ωB97M-V with measured sublimation enthalpies gives the reaction Mo(N(CH3)2)4(g) + 16/3 O3(g) → Mo(s) + 8 CO2(g) + 12 H2(g) + 2 N2(g) (remark: this method missed its lab check) a reaction enthalpy at 298 K of -42.83 eV. ωB97M(2) with measured sublimation enthalpies gives conversion of one Ru(PF₃)₅(g) with 10 NH₃(g) to Ru(s), releasing 5 N₂(g), 5 PH₃(g) and 15 HF(g) (remark: the same calculation in ωB97M-V missed its lab check) a reaction enthalpy at 298 K of 15.01 eV.